Calculations on Ti4Mo2Au3C3 in C2/c, monoclinic with r2SCAN yield a product of resistivity and electron mean free path along the least favourable axis of 54.0 ×10⁻¹⁶ Ω m². With r2SCAN, we obtain for Mg2Ni3Al in P63/mmc, hexagonal a product of resistivity and electron mean free path along the least favourable axis of 18.4 ×10⁻¹⁶ Ω m².